Calculated properties

NiAgIn$_4$ [I422, no. 97], (100)-oriented surface, 6.8 Å film; PBE; surface energy per unit area 0.46 J/m2